Calculated properties

Formula  Symmetry  Method  Volume [A^3/atom]
MnFePtNi  Pmmm  SevenNet-l3i5 (machine-learned potential)  12.7